DFT results

Si2H6 adsorbed on Mo(110) precovered with 2.3 (Cp) per nm², 1.75 nm² cell
functional: RPBE//rev-vdW-DF2
remark: the same calculation in rev-vdW-DF2 missed its lab check on clean surfaces; an adsorbed state may be short-lived; it may split as it lands
E_ads (negative if bound): 0.34 eV

hafnium zirconate (space group Pc), O-site C (CO), on the O sublattice with 2 Hf and 2 Zr neighbours, average bond length 2.19 Å, total magnetization 0 μB for q = +2 and 1 μB for q = +1, in a metastable structure at q = +2
functional: DD-r²SCAN + one-dimensional multiphonon theory with HSE06 coupling
remark: one charge is never the lowest (negative U); other routes probably dominate; depends on where the coupling is taken; such values missed their lab check badly, and real capture can be far faster
electron capture cross section by direct multiphonon emission at 300 K for the defect in charge state +2: 4.1e-21 cm²

amorphous In-Zn oxide (In:Zn = 5:1), In atom (with a share of the trapped electrons; neighbours O at 2.14, 2.25, 2.26 and 2.27 Å; nearest metal In at 3.03 Å; 3.35 Å from the defect) at interstitial H (charge -1; as a hydroxyl; nearest metals Zn at 2.5 Å, In at 2.6 Å, In at 2.6 Å, In at 2.7 Å and In at 3.1 Å)
functional: LAK on r²SCAN geometries
remark: such values missed their lab check, which had only other elements; a learned potential made the glass; it may ionize in a larger cell; metals trap two of the electrons, and in HSE06 such forms are almost never as stable as charge +1; includes a lasting rearrangement of the glass
¹¹⁵In quadrupolar coupling constant C_Q: -166 MHz
asymmetry parameter η of the electric field gradient tensor: 0.37

zinc-blende indium monophosphide, In-site K (KIn), 1E20 defects/cm3 of charge -2, K relaxes away from the ideal site, phonon scattering by carriers not included
functional: r²SCAN + T-matrix and Boltzmann transport
remark: this method missed its lab check on dopants that give free carriers; the defect's scattering is probably a little low
mean phonon scattering rate at 0.5 THz due solely to defect-induced IFC changes: 0.33 ns⁻¹
mean phonon scattering rate at 1 THz due solely to defect-induced IFC changes: 110 ns⁻¹
mean phonon scattering rate at 1.5 THz due solely to defect-induced IFC changes: 99 ns⁻¹
mean phonon scattering rate at 2 THz due solely to defect-induced IFC changes: 76 ns⁻¹
mean phonon scattering rate at 3 THz due solely to defect-induced IFC changes: 53 ns⁻¹

non-crystalline In-Ga oxide of metal composition In:Ga = 3:1, O atom (neighbours Ga at 1.98 Å (which has 4 O), In at 2.15 Å (5 O), In at 2.22 Å (5 O), In at 2.27 Å (5 O); 2.7 Å from the defect) at an O vacancy (charge 0; the missing O was bonded to 4 In; nearest metals In at 1.5 Å, In at 2.2 Å, In at 2.2 Å, In at 2.5 Å and In at 3.7 Å)
functional: r²SCAN ΔSCF
remark: not checked against measurements; a learned potential made the glass
ΔE_B(O 1s) with respect to the pristine-film O average: 0.47 eV

zinc blende AlN with Be on 4.17% of the cation sites and Zr on 4.17% of the cation sites, stress-free, one quasi-random Al44Be2Zr2N48 cell
functional: r2SCAN
remark: not checked against measurements
ΔE relative to wurtzite: 62.8 meV per formula unit

the aqueous conversion of [Pd(C10H12N2O8)]²⁻ (square planar, singlet, ligand bound by 2 amine N and 2 carboxyl O) to [Pd(C10H12N2O8)(H2O)]²⁻ (square planar, singlet, ligand bound by 2 amine N and 1 carboxyl O), balanced by liquid water; ligand, in any protonation state: ethylenediaminetetraacetate
functional: PBE0-D3(BJ)/SMD//B3LYP-D4 with no outer waters
remark: not checked against measurements
ΔG° at 25 °C: 17.2 kJ mol⁻¹

Ge dangling bond (Ge_3≡Ge•) with added Cl near the GeO₂/Ge(001) interface, at a depth of 1.5 Å in the Ge from interface 2
functional: r2SCAN
remark: one site in one model; the site was built around H, so may be tight; a lower structure may be missing; not checked against measurements
defect passivation energy with chemical potentials set by Cl₂ molecules (Fermi energy at Ge midgap, negative if exothermic): -1.20 eV
passivation energy with HCl, releasing 1/2 H₂ (negative if exothermic, Fermi level at Ge midgap): -0.23 eV

NbB2 (space group P6/mmm), H trapped at a vacancy of B, H next to 1 B, including the vacancy's formation, H taken from H2 gas, removed B referred to the pure element
functional: r²SCAN+rVV10 on rescaled r²SCAN geometries
remark: not checked against measurements; the real crystal is probably full of vacancies, unlike this ideal one
solution energy without ZPE correction: 1.00 eV
heat of solution with the ZPE correction calculated in r2SCAN: 1.07 eV

4H-SiC(000-1), with one H on each top C atom, after replacing 9.2 H per nm² by Cl, 0.98 nm² cell
functional: HSE06//r²SCAN+rVV10
remark: a rebuilt layer, which a real surface needn't reach; on the hexagonally stacked one of this polytype's two terraces; r2SCAN+rVV10 missed its lab check on level shifts
vacuum level offset between the modified and unmodified surfaces (modified minus unmodified), referenced to the bulk-like region of the slab: 2.77 eV

rearranged clean β-Ga₂O₃(010) following O → 2 F substitution at 7.3 sites/nm², removal of one surface atom as GaF3(g), 1.37 nm² supercell
functional: r²SCAN+rVV10
remark: not checked against measurements; a rebuilt layer, which a real surface needn't reach; an upper bound
ΔE_removal at the most favorable site found, with any ligands drawn from the surface: 3.83 eV

diffusion of the B interstitial or interstitialcy along the Σ3 (112)[1-10] symmetric tilt grain boundary in diamond-cubic Si, Q = 0
functional: DD-PBE0
remark: not checked against measurements
energy barrier to migration along [11̄0]: 1.12 eV
energy barrier to migration along [111̄]: 1.42 eV